{"formula": "rhombohedral Tl₄Ni₃PdO₁₄", "sg": "R3̄m", "case": "temperature: 300", "xc": "Boltzmann equation in r2SCAN+U", "average lattice thermal conductivity at 300 K from the Boltzmann transport equation with r2SCAN+U [W/(m·K)]": 4.44, "lowest directional κL at 300 K (r2SCAN+U, phonon BTE) [W/(m·K)]": 4.39, "κL,max/κL,min at 300 K from the r²SCAN+U phonon BTE": 1.04, "mean fractional linewidth ⟨Γ/ω⟩ at T = 300 K from the r2SCAN+U phonon Boltzmann equation [%]": 1.90, "wave-like tunneling fraction of the lattice thermal conductivity at 300 K from the Boltzmann transport equation with r2SCAN+U [%]": 11.45}
{"formula": "tetragonal TlCuO", "sg": "I4₁/a", "case": "temperature: 300", "xc": "Boltzmann equation in r2SCAN+U", "average lattice thermal conductivity at 300 K from the Boltzmann transport equation with r2SCAN+U [W/(m·K)]": 0.38, "lowest directional κL at 300 K (r2SCAN+U, phonon BTE) [W/(m·K)]": 0.37, "κL,max/κL,min at 300 K from the r²SCAN+U phonon BTE": 1.12, "mean fractional linewidth ⟨Γ/ω⟩ at T = 300 K from the r2SCAN+U phonon Boltzmann equation [%]": 7.64, "wave-like tunneling fraction of the lattice thermal conductivity at 300 K from the Boltzmann transport equation with r2SCAN+U [%]": 52.96}
{"formula": "orthorhombic BaCu₂O₄", "sg": "Fmmm", "case": "temperature: 300", "xc": "Boltzmann equation in r2SCAN+U", "average lattice thermal conductivity at 300 K from the Boltzmann transport equation with r2SCAN+U [W/(m·K)]": 13.85, "smallest eigenvalue of the κ_lat tensor (r2SCAN+U, T = 300 K) [W/(m·K)]": 4.23, "κ_lat anisotropy (most conductive over least conductive direction) at T = 300 K calculated with r2SCAN+U": 7.4, "r2SCAN+U average phonon linewidth-to-frequency ratio at 300 K [%]": 1.4, "wave-like tunneling fraction of the lattice thermal conductivity at 300 K from the Boltzmann transport equation with r2SCAN+U [%]": 2.14}
{"formula": "tetragonal KCu₃O₄", "sg": "P4/mmm", "case": "temperature: 300", "xc": "Boltzmann equation in r2SCAN+U", "remark": "without scattering by spins", "average lattice thermal conductivity at 300 K from the Boltzmann transport equation with r2SCAN+U [W/(m·K)]": 4.34, "smallest eigenvalue of the κ_lat tensor (r2SCAN+U, T = 300 K) [W/(m·K)]": 0.99, "κ_lat anisotropy (most conductive over least conductive direction) at T = 300 K calculated with r2SCAN+U": 6.1}
{"formula": "beta′-molybdenum trioxide", "sg": "P2₁/c", "case": "temperature: 300", "xc": "Boltzmann equation in r2SCAN+U", "average lattice thermal conductivity at 300 K from the Boltzmann transport equation with r2SCAN+U [W/(m·K)]": 4.72, "lowest directional κL at 300 K (r2SCAN+U, phonon BTE) [W/(m·K)]": 3.09, "κL,max/κL,min at 300 K from the r²SCAN+U phonon BTE": 2.52, "r2SCAN+U average phonon linewidth-to-frequency ratio at 300 K [%]": 2.4, "relative coherence contribution to the lattice thermal conductivity at 300 K (r2SCAN+U) [%]": 17}
{"formula": "monoclinic LiCuO₂", "sg": "C2/m", "case": "temperature: 300", "xc": "Boltzmann equation in r2SCAN+U", "average lattice thermal conductivity at 300 K from the Boltzmann transport equation with r2SCAN+U [W/(m·K)]": 15.46, "smallest eigenvalue of the κ_lat tensor (r2SCAN+U, T = 300 K) [W/(m·K)]": 5.65, "κ_lat anisotropy (most conductive over least conductive direction) at T = 300 K calculated with r2SCAN+U": 5.8, "r2SCAN+U average phonon linewidth-to-frequency ratio at 300 K [%]": 3.6, "wave-like tunneling fraction of the lattice thermal conductivity at 300 K from the Boltzmann transport equation with r2SCAN+U [%]": 2.05}
{"formula": "tetragonal NiAu₂O₄", "sg": "I4/mmm", "case": "temperature: 300, grain: 50", "xc": "Boltzmann equation in r2SCAN+U", "average lattice thermal conductivity at 300 K from the Boltzmann transport equation with r2SCAN+U [W/(m·K)]": 30.91, "lowest directional κL at 300 K (r2SCAN+U, phonon BTE) [W/(m·K)]": 24.97, "κL,max/κL,min at 300 K from the r²SCAN+U phonon BTE": 1.36, "mean fractional linewidth ⟨Γ/ω⟩ at T = 300 K from the r2SCAN+U phonon Boltzmann equation [%]": 0.40, "wave-like tunneling fraction of the lattice thermal conductivity at 300 K from the Boltzmann transport equation with r2SCAN+U [%]": 1.00, "r2SCAN+U direction-averaged lattice thermal conductivity κL for 50 nm grains at 300 K [W/(m·K)]": 9.7}
{"formula": "CuSeO3", "sg": "Pbca", "case": "temperature: 300", "xc": "Boltzmann equation in r2SCAN+U", "remark": "without scattering by spins", "average lattice thermal conductivity at 300 K from the Boltzmann transport equation with r2SCAN+U [W/(m·K)]": 4.12, "lowest directional κL at 300 K (r2SCAN+U, phonon BTE) [W/(m·K)]": 1.83, "κL,max/κL,min at 300 K from the r²SCAN+U phonon BTE": 3.27}